{"formula": "HfZr2Au4Sn4", "sg": "I-42m, No. 121", "xc": "r2SCAN", "principal component of the electric field gradient at the hafnium site [×10²¹ V/m²]": 0.174, "unsigned quadrupole coupling constant (QCC) of Hf [MHz]": 14.2, "highest ν_NQR(Hf) [MHz]": 3.04}
{"formula": "TaP(001) (I4_1md)/RbI(100) (Fm-3m) Schottky contact", "xc": "r²SCAN+rVV10 with HSE06 band edges", "remark": "this method failed a lab check: a barrier's change between two metals on one substrate", "barrier height Φ_Bn [eV]": 2.71, "barrier height Φ_Bp [eV]": 1.90}
{"formula": "AgCrHfS4", "sg": "Imma, No. 74", "xc": "r²SCAN + SOC", "local orbital moment on Cr for spin quantisation along the a axis [μ_B]": -0.020}
{"formula": "Mg2PtGa8", "sg": "P4/mmm, No. 123", "xc": "r2SCAN", "principal component of the electric field gradient at the platinum site [×10²¹ V/m²]": 5.03, "(V_xx − V_yy)/V_zz at the Pt site": 0.00}
{"formula": "EuAuGe", "sg": "Imm2, No. 44", "xc": "r2SCAN", "principal component of the electric field gradient at the gold site [×10²¹ V/m²]": 38.9, "(V_xx − V_yy)/V_zz at the Au site": 0.12, "unsigned quadrupole coupling constant (QCC) of Au [MHz]": 514, "highest ν_NQR(Au) [MHz]": 258}
{"formula": "Zr3Co8Zn", "sg": "R3m, No. 160", "xc": "r²SCAN + SOC", "magnetocrystalline anisotropy energy per unit volume [MJ/m³]": 0.20, "MAE [meV per magnetic atom]": 0.025, "μ₀H_a [T]": 0.75}
{"formula": "Sr4Pt2Bi5", "sg": "P2/m, No. 10", "xc": "r²SCAN+rVV10", "principal component of the electric field gradient at the platinum site [×10²¹ V/m²]": 28.1, "(V_xx − V_yy)/V_zz at the Pt site": 0.54}
{"formula": "Li2AgGeF8", "sg": "Cmmm, No. 65", "xc": "r²SCAN shifted to the HSE06 gap", "constringence": 6.6}
{"formula": "Heusler Fe2VSn", "xc": "r²SCAN + SOC", "orbital moment of Fe for c-axis magnetisation [μ_B]": 0.050, "local orbital moment on Fe for spin quantisation along the a axis [μ_B]": 0.053}
{"formula": "SbAsTe3", "sg": "C2/m", "xc": "HSE06 + SOC", "900 K undoped thermopower along the axis of second-highest σ [μV/K]": -45}
{"formula": "PdSi on CdZnTe2(001)", "xc": "r²SCAN with HSE06 band edges", "remark": "this method failed a lab check: a barrier's change between two contacts on one III–V crystal; this method failed a lab check: a barrier's change between two nitrides or other such compounds on Si or Ge", "barrier height Φ_Bn [eV]": 0.69, "barrier height Φ_Bp [eV]": 0.79}
{"formula": "La6Pt5Au", "sg": "C2/m, No. 12", "case": "197Au nuclear gamma resonance (NGR) spectrum", "xc": "r2SCAN", "QS(Au) [mm/s]": 0.13, "principal component of the electric field gradient at the gold site [×10²¹ V/m²]": 1.14, "(V_xx − V_yy)/V_zz at the Au site": 0.82}
{"formula": "lithium metagermanate", "sg": "Cmc2_1, No. 36", "case": "lithium-on-germanium antisite (Li_Ge)", "xc": "r²SCAN with HSE06 band edges", "number of unpaired electrons (q = 0)": 1, "number of unpaired electrons (q = -1)": 0.00, "number of unpaired electrons (q = -2)": 1, "number of unpaired electrons (q = -3)": 0.00}
{"formula": "uranyl metaborate", "sg": "C2/c, No. 15", "xc": "GW (G0W0@r²SCAN)", "calculated E_g^dir [eV]": 5.47, "calculated SOC-corrected band gap [eV]": 5.11, "calculated spin-orbit-corrected direct band-gap energy [eV]": 5.11}
{"formula": "HfMnPt2", "sg": "P4/mmm, No. 123", "xc": "r²SCAN + SOC", "MAE [meV per magnetic atom]": -1.7}
{"formula": "γ-tantalum oxynitride", "xc": "r2SCAN", "polaronic electron mass [m_0]": 1.9}
{"formula": "LuScO3", "sg": "P63/mmc", "case": "holes", "xc": "HSE06 + SOC", "thermopower at 900 K for a doping level of 1e+18 cm⁻³ [μV/K]": 798, "thermopower at 900 K for a doping level of 1e+19 cm⁻³ [μV/K]": 600, "thermopower at 900 K for a doping level of 1e+20 cm⁻³ [μV/K]": 403, "thermopower at 900 K for a doping level of 1e+21 cm⁻³ [μV/K]": 218}
{"formula": "K3Mn2O8", "sg": "C2/m, No. 12", "xc": "r2SCAN", "Curie temp. [K]": 62, "D_sw [meV Å²]": 322, "exchange constant A [pJ/m]": 0.65}
{"formula": "Ba3Pd8Au", "sg": "R3m, No. 160", "case": "197Au nuclear gamma resonance (NGR) spectrum", "xc": "r2SCAN", "QS(Au) [mm/s]": -0.56, "principal component of the electric field gradient at the gold site [×10²¹ V/m²]": -5.32, "(V_xx − V_yy)/V_zz at the Au site": 0.00}
{"formula": "La4Cu", "sg": "I4/m", "xc": "r2SCAN", "principal component of the electric field gradient at the lanthanum site [×10²¹ V/m²]": 7.07, "(V_xx − V_yy)/V_zz at the La site": 0.01, "unsigned quadrupole coupling constant (QCC) of La [MHz]": 35.2, "highest ν_NQR(La) [MHz]": 7.55, "principal component of the electric field gradient at the copper site [×10²¹ V/m²]": 0.72, "unsigned quadrupole coupling constant (QCC) of Cu [MHz]": 3.83}
{"formula": "La5HgTe4", "sg": "I4/m, No. 87", "xc": "r²SCAN+rVV10", "principal component of the electric field gradient at the mercury site [×10²¹ V/m²]": -6.01, "(V_xx − V_yy)/V_zz at the Hg site": 0.00, "unsigned quadrupole coupling constant (QCC) of Hg [MHz]": 56.3, "highest ν_NQR(Hg) [MHz]": 28.1}
{"formula": "FeRuTe4", "sg": "P2/m, No. 10", "case": "valence-band holes", "xc": "HSE06 + SOC", "(S²σ/τ)_max at T = 300 K [×10¹⁰ W/(m K² s)]": 4.8, "(S²σ/τ)_max at T = 600 K [×10¹⁰ W/(m K² s)]": 12, "(S²σ/τ)_max at T = 900 K [×10¹⁰ W/(m K² s)]": 19}
{"formula": "MnFeAl2", "sg": "Pmmm, No. 47", "xc": "r²SCAN + SOC", "local orbital moment on Mn for spin quantisation along the a axis [μ_B]": 0.017, "local orbital moment on Fe for spin quantisation along the a axis [μ_B]": 0.045, "orbital moment of Mn for c-axis magnetisation [μ_B]": 0.016, "orbital moment of Fe for c-axis magnetisation [μ_B]": 0.046}
{"formula": "SiGe(110) (F-43m) deposited on ZnSiAs2(110) (I-42d)", "xc": "r²SCAN+rVV10 with HSE06 band edges", "remark": "not checked against measurements", "valence band step from ZnSiAs2 to SiGe [eV]": 0.48, "conduction band step from ZnSiAs2 to SiGe [eV]": -0.21}